Calculated properties

PBEsol predicts that hexagonal BaPdGa [P-6m2] (remark: without LO-TO splitting) has a highest Γ-point phonon frequency of 185 cm⁻¹.
GAM predicts that orthorhombic CoCuPd8 [Cmmm] has a DOS within ~0.2 eV of E_F of 1.537 states/eV per atom, a spin polarisation near the Fermi level of -66.42 % and a largest atomic spin magnetic moment of 2.285 μB.
MS2 gives cubic Hf3Rh [Fm-3m] (in the unit cell of Nb3Rh) a DOS within ~0.2 eV of E_F of 1.073 states/eV per atom and a ⟨v_F⟩ of 4.336 10⁵ m/s.
BLYP predicts that monoclinic HfZrPtTeS5 [Cm] (remark: doubtful: it includes the strain energy of another functional's geometry) has an energy relative to the composition-weighted average of HfZrPtS6 and HfZrPtTe6 in their Cm forms of 2.081 meV/atom.
Measurements on FeSi2 (β, Cmce) find a smallest direct gap of 0.85 eV. PBE0 gives tetragonal FeSi2 [P42/mnm] a calculated direct gap E_g,dir of 2.615 eV.
PBEsol gives cristobalite-type BAsO4 [I-4] (+1.2% biaxial strain in the (110) plane) an E_strained − E_unstrained of 0.955 meV/atom and a mean biaxial stress (tension positive) of 1.440 GPa.
r²SCANh predicts that monoclinic PbGeSTe [Cm] has a calculated direct gap E_g,dir of 0.982 eV.
MS-B86bl gives cubic Cu3ZnO4 [P-43m] an atomic volume of 11.7 Å³ per atom.
PBEsol predicts that rhombohedral BaAlGaB2O7 [R3] has an effective mass of electrons of 0.56 m₀.
HSE06 predicts that cubic TiTaMo2 [F-43m] (remark: without LO-TO splitting) has a highest Γ-point phonon frequency of 265 cm⁻¹.
HSE06 gives monoclinic Li2AlIrO4 [P2/m] (remark: without LO-TO splitting) a highest Γ-point phonon frequency of 639 cm⁻¹.
PBEsol predicts that trigonal CsInBiH [P3m1] has an elastic constant C44 of 12.33 GPa, a ν_VRH of 0.266, a longitudinal wave velocity of the polycrystalline aggregate of 2.442 km/s, a polycrystalline transverse sound velocity of 1.378 km/s and a Debye temperature derived from elastic moduli of 143.3 K.